- SiC (F-43m), Si-site B at the 90° C-core Shockley partial, Burgers vector 1/6⟨112⟩, line along ⟨110⟩, glide plane (111), core structure: glide set, with the double-period reconstruction, one defect per 12.3 Å of line: r2SCAN nearest-neighbor distance of B at the dislocation core, charge state 0 1.59 angstrom, q_Löwdin(B) at the dislocation core, defect charge q = 0 0.21 e, Hirshfeld magnetic moment of B at the dislocation core in charge state 0 0.03 Bohr magnetons, lowest-energy site to core center distance (q = 0) 2.4 angstrom, percentage excess in Voronoi volume, in the pristine core, at its preferred site in charge state 0 -0.6 %